DFT results

Ba5Sb2OTe (P4/mmm) by DFT (r2SCAN) => min. optical phonon freq. at Γ (imag. as negative) -32.15 cm-1
ordered Ca2SiSe3.5S0.5 (Pm), +0.8% equibiaxial strain in (100) by DFT (r2SCAN) => min. optical phonon freq. at Γ (imag. as negative) 15.05 cm-1, ε∞ (isotropic average) 5.321, directionally averaged long-wavelength refractive index 2.307